First-principles data

| Formula | Symmetry | System | Theory | Frequency at which the normalised accumulated lattice thermal conductivity reaches 50% [cm^-1] | Frequency at which the normalised accumulated lattice thermal conductivity reaches 90% [cm^-1] |
|---|---|---|---|---|---|
| Ba₃YIrO₆ | R3̄c | T/K = 300 | r²SCAN | 61 | 158 |